At the TASK level, an O vacancy near the interface of monoclinic-phase ZrO2(001) on an amorphous SiO2 layer (5.9 Å into the monoclinic ZrO2 from interface 1, at a site bonded to 3 Zr) (remark: one site in one model; shallow levels aren't counted) shows a stable charge with the Fermi level at the VBM of monoclinic ZrO2 of 2 e and a stable charge with the Fermi level at the CBM of monoclinic ZrO2 of -1 e.